{"compound": "(101)-oriented alpha-cristobalite SiO2 with 4.9 Q3 Si-OH surface sites per nm²", "system": "band of the bend of OH bonded to Si (mixed with the Si-O stretch of OH bonded to Si; motion of the slab's own bonds; one mode per cell) at the reacting site before the step O-SiMe3* + SiH2(NEt2)2 → O-SiH2(NEt2)* + SiMe3(NEt2) (earlier: SiMe3(NMe2) binds at O-H and loses NMe2 as HNMe2), 1.6 nm² supercell", "method": "DFT (PBEsol)", "remark": "such values missed their lab check in r2SCAN+rVV10", "harmonic wavenumber [cm-1]": 988}